HfTi$_2$Ru$_3$Al$_6$ (space group Imm2)
functional: HSE06
remark: doubtful: it includes the strain energy of another functional's geometry
mixing energy relative to TiRuAl$_2$ and HfRuAl$_2$ in the F$\bar{4}$3m structure: 0.593 meV per atom